Within r2SCAN+rVV10, interstitial Cu in In4Se5S in Imm2 is found to have a change in cell volume induced by one extra copper atom of 2.8 Å3 and a net cell magnetic moment change ΔM for one added Cu atom of 0.00 μ_B.